Simulation summary

zinc-blende AsGa, Hᵢ-Mg_Ga associate, Q = -1, S = 1/2, point group ~Cs / HSE (remark: this charge is never the stable one; not fully relaxed) / net unpaired spin on all arsenic atoms combined 0.36 electrons / net unpaired spin on all gallium atoms combined 0.38 electrons / net unpaired spin on all hydrogen atoms combined 0.23 electrons / net unpaired spin on all magnesium atoms combined 0.03 electrons